Within r²SCAN+rVV10, the tetragonal CdAgSbSe4 (101) surface [I-4] is found to have a surface energy of 0.42 J/m².
Within r2SCAN, tetragonal AlZnCuAgSe4 [I-4] is found to have a bulk modulus of 65 GPa.
Within PBEsol+DMFT at 600 K with a fixed double counting, FeIn [P4/mmm] (double counting: fixed, bands: pbesol, kelvin: 600) is found to have a resistivity's change with a tenth of the assumed scattering rate of 2 %, a paramagnet's power factor at 600 K by DMFT of 0.2 μW/(cm K²) and a paramagnet's electronic thermal conductivity at 600 K by DMFT of 7.7 W/(m K).
ZnGa2SnP4 [P-42m] was studied in r2SCAN, where its bulk modulus equals 81 GPa.
Within an optimally tuned hybrid (PBE-based, with a spin-orbit correction), wurtzite silver monobromide is found to have a computed excess of the least direct gap over the band gap, by the optimally tuned hybrid of 0.00 eV.
The (2-1-12) surface of SrSiTeO6 [P312] was studied in r2SCAN, where its surface energy equals 1.03 J/m².
Within r2SCAN, the tetragonal Au6MgY2 (110) surface [I4/mmm] is found to have a surface energy of 0.87 J/m².
monoclinic Be10Mn4SrAs10 [C2/m] was studied in r2SCAN, where its shear modulus equals 45 GPa and its Young's modulus equals 114 GPa.
Within r2SCAN, MnNi7 [Fm-3m] is found to have a largest atomic moment of 3.51 μB, a magnetisation of 1.15 T, a size of the spin polarisation at Fermi level of 67 % and a lead of parallel spins over the best other order of 87 meV per magnetic atom.
Within r2SCAN, TaNiGa [F-43m] is found to have a shear modulus of 102 GPa and a Young's modulus of 257 GPa.
Within HSEsol, monoclinic SnYKS4 [P2_1/c] is found to have a volume of 23.4 Å³ per atom.
Within a fit to the RPA's screening (on r²SCAN's bands), tetragonal BeZn2HgSe4 [I-4] is found to have an inverse range of the screening of 1.22 Å⁻¹.
Within G₀W₀@r²SCAN, tetragonal GeBrCl2 [P4/mmm] is found to have a narrowing of the bands at the Fermi level by G0W0 from r2SCAN of -33 %, an occupied bandwidth by G0W0 from r2SCAN of 10.20 eV and a quasiparticle weight Z at the Fermi level by G0W0 from r2SCAN of 0.65.
Within r2SCAN, rhombohedral sodium metaniobate [R3m] is found to have a magnetic moment of 0.00 μB per atom.
Within a photodiode's simulation (drift-diffusion, with HSE06's gap and AMSET on r²SCAN's bands), monoclinic SnMgAsP [Cc] is found to have a saturation current density of 8864.5 A/cm² and a quantum efficiency at 470 nm of 100 %.
Cs3AgMgSe2I2 [I-4m2] was studied in r2SCAN, where its magnetic moment equals 0.00 μB per atom.